{"formula": "AlF3 (amorphous)", "case": "top Al atom (originally bonded to 5 F) carrying 2 Cl (the surface has 2 F fewer), 1.39 nm^2 surface supercell", "xc": "r2SCAN+rVV10", "remark": "one site of one small amorphous model", "Bader charge on Al [e]": 2.58, "net Bader charge of all ligands [e]": -1.61, "displacement of the Al atom toward the vacuum [Å]": 0.08, "shortest surface bond of the Al atom [Å]": 1.81, "number of surface bonds retained by the Al atom": 3}
{"formula": "surface-fluorinated α-Al2O3(0001), 15.3 F nm⁻²", "case": "top Al atom (originally bonded to 3 O and 3 F) carrying 3 I (the surface has 3 F fewer), 1.37 nm^2 surface supercell", "xc": "r2SCAN+rVV10", "Bader charge on Al [e]": 2.30, "net Bader charge of all ligands [e]": -2.16, "displacement of the Al atom toward the vacuum [Å]": 2.86, "shortest surface bond of the Al atom [Å]": 1.90, "number of surface bonds retained by the Al atom": 1}